Simulation summary

cobalt monoboride (CoB) (space group Pnma) | LDA | DOS within ~0.2 eV of E_F 0.209 states/eV per atom